Calculated properties

Cu2Al3 (space group P-3m1), free-standing 0.74 nm diameter [10-10] nanowire, 21 atoms per repeat, as Al13Cu8 / r²SCAN (remark: not checked against measurements; partly reconstructed from the ideal cut) / excess energy over the bulk crystal (0 K, surplus atoms referred to Al metal): 0.666 eV/atom / excess energy per nominal surface area (0 K, surplus atoms referred to Al metal): 1.36 J/m²
cubic HfN (space group Fm-3m), substrate-free layer, 1.69 nm thick, parallel to the (111) plane, 13 atomic layers, both faces Hf-terminated / PBEsol on rescaled r2SCAN geometries (remark: not checked against measurements) / excess energy over the bulk crystal (0 K, surplus atoms referred to Hf metal): 0.177 eV/atom / excess energy per nominal surface area (0 K, surplus atoms referred to Hf metal): 2.12 J/m²
orthorhombic AlCu3 (space group Pmmn), suspended 0.47 nm diameter [100]-oriented nanowire, with the a axis shorter than b, 6 atoms per repeat, as Al2Cu4 / r²SCAN (remark: not checked against measurements) / excess energy over the bulk crystal (0 K, surplus atoms referred to Al metal): 1.157 eV/atom / excess energy per nominal surface area (0 K, surplus atoms referred to Al metal): 1.80 J/m²
tetragonal Al3Ru2 (space group I4/mmm), substrate-free layer, 0.65 nm thick, parallel to the (110) plane, 3 atomic layers / PBEsol on rescaled r2SCAN geometries (remark: not checked against measurements) / excess energy over the bulk crystal (0 K): 0.584 eV/atom / excess energy per nominal surface area (0 K): 2.26 J/m²